Computed values

Within HSE06 on r²SCAN geometries, a Ga atom (bonded to 4 O; 3.56 Å from the defect) at an O vacancy (charge 0; the missing O was bonded to 3 Ga; nearest metals Ga at 1.5 Å, Ga at 1.9 Å, Ga at 2.5 Å, Ga at 3.1 Å and Ga at 3.5 Å) in amorphous Ga-Zn oxide (Ga:Zn = 5:1) (remark: such values missed their lab check; a learned potential made the glass) is found to have a ⁷¹Ga quadrupolar coupling constant C_Q of -17.6 MHz.
A Ga atom (bonded to 5 O at 1.90 to 2.07 Å) in amorphous multicomponent oxide with In, Ga and Zn cations in a mole ratio of 1:3:2 (non-defective cell, melt-quench realization 1) was studied in LAK on r²SCAN geometries (remark: such values missed their lab check; a learned potential made the glass), where its ⁷¹Ga quadrupolar coupling constant C_Q equals 19.7 MHz.
A Ga atom (bonded to 4 O at 1.79 to 1.95 Å) in low-density a-InGaZnO$_{4}$ model with ρ = 4.75 g·cm⁻³ (non-defective cell, melt-quench realization 4) was studied in LAK on r²SCAN geometries (remark: such values missed their lab check; a learned potential made the glass), where its ⁷¹Ga quadrupolar coupling constant C_Q equals -20.6 MHz.
A Ga atom (bonded to 4 O; 2.75 Å from the defect) at an O vacancy (charge +2; the missing O was bonded to 4 Ga; nearest metals Ga at 2.2 Å, Ga at 2.2 Å, Ga at 2.5 Å, Ga at 2.7 Å and Ga at 3.5 Å) in amorphous In-Ga oxide (In:Ga = 1:5) was studied in LAK on r²SCAN geometries (remark: such values missed their lab check; a learned potential made the glass), where its ⁷¹Ga quadrupolar coupling constant C_Q equals 18.2 MHz.
A Ga atom (bonded to 4 O; to 5 O without the defect; 3.30 Å from the defect) at an O vacancy holding one H (charge +1; as H on metal; the missing O was bonded to 1 In, 1 Ga and 2 Zn; nearest metals Zn at 2.0 Å, Zn at 2.0 Å, Ga at 2.2 Å, In at 2.9 Å and Zn at 3.1 Å) in amorphous In-Ga-Zn oxide (In:Ga:Zn = 2:1:2) was studied in HSE06 on r²SCAN geometries (remark: such values missed their lab check; a learned potential made the glass; includes a lasting rearrangement of the glass), where its ⁷¹Ga quadrupolar coupling constant C_Q equals 21.1 MHz.
A Ga atom (bonded to 4 O at 1.85 to 1.91 Å) in a-InGaO (In:Ga = 1:2) (non-defective cell, melt-quench realization 1) was studied in r²SCAN with semicore states (remark: such values missed their lab check; a learned potential made the glass), where its ⁷¹Ga quadrupolar coupling constant C_Q equals 15.8 MHz.
A Ga atom (bonded to 4 O; 3.43 Å from the defect) at an O vacancy (charge +2; the missing O was bonded to 3 Ga; nearest metals Ga at 2.2 Å, Ga at 2.4 Å, Ga at 2.7 Å, Ga at 3.4 Å and Ga at 3.5 Å) in amorphous Ga2O3 was studied in LAK on r²SCAN geometries (remark: such values missed their lab check; a learned potential made the glass), where its ⁷¹Ga quadrupolar coupling constant C_Q equals 22.1 MHz.
A Ga atom (bonded to 5 O at 1.89 to 2.12 Å) in amorphous multicomponent oxide with In, Ga and Zn cations in a mole ratio of 1:2:1 (non-defective cell, melt-quench realization 1) was studied in r2SCAN meta-GGA (remark: such values missed their lab check; a learned potential made the glass), where its ⁷¹Ga quadrupolar coupling constant C_Q equals -17.9 MHz and its electric field gradient asymmetry parameter equals 0.41.